Simulation summary

- rhombohedral Ga2Al5P4Sb3 [R3m, No. 160], Sn(Al) (site 1 of 5), 5% Sn doping: HSE06 hybrid DFT theoretical energy gap between occupied and unoccupied states 0.000 eV
- cubic NaRa2O6At [Fm-3m, No. 225], V(O)[0], 30 atoms per supercell, pure elements as reference: HSE06 hybrid DFT (remark: doubtful: it includes the strain energy of another functional's geometry) formation enthalpy 1.8 eV
- trigonal Nb10Ge7 (10-10) surface [P-31m, No. 162], 13.4 Å thick film: r2SCAN+rVV10 (remark: doubtful: it includes the strain energy of another functional's geometry) E_surf 2.2 J m-2
- rhombohedral Ca4Sn3GeN8 [R-3m, No. 166], Sb(Sn), sublattice concentration 1/6: r2SCAN meta-GGA lattice parameter a 6.566 Å, unit cell dimension c 16.47 Å, average distance from the impurity site to the 6 nearest atoms 2.241 Å, atomic volume change ΔΩ/Ω0 1.285 %
- monoclinic Ti4Ta4W3 [C2/m, No. 12]: EAM (force field) bulk modulus B0 168 GPa
- rhombohedral Y3Sc2 [R-3m, No. 166]: DFT-LDA electronic density of states near the Fermi level (within about 0.4 eV) 1.721 states/eV per atom
- CoPd2 [C2/m], (001) surface, 5.9 Å film: HSE06 hybrid DFT (remark: doubtful: the cells may be in different spin or electronic states, so their differences needn't come from the stated change) net magnetization 0.9 Bohr magnetons per atom
- monoclinic BaIrO3 (barium iridium trioxide) [C2/c, No. 15], Bi(Ba) (10-fold site), sublattice concentration 1/6: TM (remark: doubtful: it includes the strain energy of another functional's geometry) ΔE_sub 4.2 eV
- orthorhombic Ta3NbAu2 [Fmm2, No. 42]: r2SCAN meta-GGA theoretical band gap Eg 0.0 eV
- SrCa3Ag4 [P4/mmm]: r2SCAN meta-GGA electronic density of states near the Fermi level (within about 0.4 eV) 0.654 states/eV per atom
- hexagonal Co3Si [P6_3/mmc, No. 194], Li(Si), 16.7% Li doping: DFT (PBEsol) (remark: doubtful: the cells may be in different spin or electronic states, so their differences needn't come from the stated change) electronic density of states near the Fermi level (within about 0.4 eV) 1.299 states/eV per atom, net magnetic moment of the simulation cell (spin only) 19.44 μB
- BaAg2IrF8 [P2/m], neutral F vacancy (2-fold site), 36-atom cell: r2SCAN meta-GGA (remark: doubtful: the average over energy may be far from the value at the Fermi level itself, and can even change the other way) electronic density of states near the Fermi level (within about 0.4 eV) 0.265 states/eV per atom
- orthorhombic In2Ga2P3As [Fmm2, No. 42], O(i)[0], 32-atom host supercell: PBE0 theoretical largest energy gap near the Fermi level 2.172 eV, theoretical energy gap between occupied and unoccupied states 2.172 eV
- hexagonal Au3Ag [P6_3/mmc, No. 194]: MS0 average volume per atom 17 Å3/atom
- hexagonal Sc3RhNi2Sn3 (10-10) surface [P-62m, No. 189], 6.3 Å thick film: r2SCAN+rVV10 E_surf 1.8 J m-2
- orthorhombic Nb14PtSn [Cmmm, No. 65], Zr(Nb) (site 6 of 6), 7.14% Zr doping: DFT (PBEsol) electronic density of states near the Fermi level (within about 0.4 eV) 1.033 states/eV per atom
- cubic ScIrBi (110) surface [F-43m, No. 216], 6.8 Å thick film: DFT (PBEsol) electronic density of states near the Fermi level (within about 0.2 eV) 0.960 states/eV per atom
- monoclinic AuAgSn2 (001) surface [P2_1/m, No. 11], 7.0 Å thick film: r2SCAN meta-GGA electronic density of states near the Fermi level (within about 0.2 eV) 0.410 states/eV per atom
- rhombohedral U2S3OCl4 [R3m, No. 160]: HISS+SOC theoretical band gap Eg 3.2 eV
- Y3Pd2 [P4/mbm], (100) surface, 11.5 Å film: HSE06 hybrid DFT (remark: doubtful: it includes the strain energy of another functional's geometry) E_surf 1.2 J m-2
- monoclinic K2Li2PbO4 [C2/m, No. 12], F(i)[0], 27-atom host supercell: DD-r2SCANH (remark: doubtful) theoretical largest energy gap near the Fermi level 4.247 eV
- Ca4IrPt [C2/c]: DFT (PBEsol) average volume per atom 26 Å3/atom
- VTaO4 [I-4m2], Cd substituting for V, 1 in 5: r2SCAN meta-GGA electronic density of states near the Fermi level (within about 0.4 eV) 0.139 states/eV per atom, spin polarisation near the Fermi level 95.65 %, net magnetic moment of the simulation cell (spin only) 7 μB, highest spin moment of any atom 1.435 μB
- monoclinic AlGa4P2As3 [Cm, No. 8]: DFT (PBEsol) me* 0.08 mₑ